Computed values

trisilylamine adsorbed on bare cubic TaN(100), distorted, molecular adsorption, coverage 0.65 nm⁻² by r²SCAN+rVV10 (remark: the thin slab distorts; the surface is metastable, as it has a lower form; at best metastable, as a reacted form is lower in r2SCAN+rVV10; a bond of the surface opens) -> shortest bond from adsorbate N to surface Ta 2.31 angstrom, shortest bond from adsorbate H to surface Ta 1.91 angstrom, shortest bond from adsorbate Si to surface N 1.76 angstrom, largest change in d(Si–H) from the free to the adsorbed molecule 0.244 angstrom, largest change in d(Si–N) from the free to the adsorbed molecule 0.170 angstrom
pyridine molecule adsorbed on bare Ta(110), molecular adsorption, coverage 0.81 nm⁻² by vdW-DF2 -> shortest bond from adsorbate N to surface Ta 2.09 angstrom